{"compound": "Mn(NH2)2", "space_group": "C2/c, No. 15", "method": "r2SCAN+rVV10", "energy of formation [eV/atom]": -0.4}
{"compound": "RbLuW2O8", "space_group": "Pbcn, No. 60", "method": "r2SCANh", "calculated band gap [eV]": 5.6}
{"compound": "ordered LiMg0.5Hg0.5Sb", "space_group": "P-4m2, No. 115", "method": "HSE06 hybrid DFT", "calculated band gap [eV]": 0.8}
{"compound": "KInSn2", "space_group": "P2_12_12_1, No. 19", "method": "r2SCAN with spin-orbit coupling", "spin splitting at the valence edge in r2SCAN [meV]": 244, "spin splitting at the conduction edge in r2SCAN [meV]": 49, "valley splitting of the valence edge in r2SCAN [meV]": 244}
{"compound": "SrBe2N2", "space_group": "I4/mcm", "method": "HSE06 hybrid DFT", "net moment [μB/atom]": 0.0}
{"compound": "CaTiIrO6", "space_group": "P2_1, No. 4", "method": "r2SCAN+rVV10", "largest atomic moment [μB]": 0.86, "magnetisation [T]": 0.00, "size of the spin polarisation at Fermi level [%]": 0.0, "lead of parallel spins over the best other order [meV per magnetic atom]": -155}
{"compound": "Cs4SnCl6", "space_group": "P4/mnc", "method": "r2SCAN+rVV10", "density [g/cm³]": 3.60, "energy above competing phases [meV/atom]": 41, "cohesive energy [eV/atom]": 3.33}
{"compound": "EuTiN2", "space_group": "R-3m, No. 166", "method": "r2SCAN meta-GGA", "energy of formation [eV/atom]": -1.5}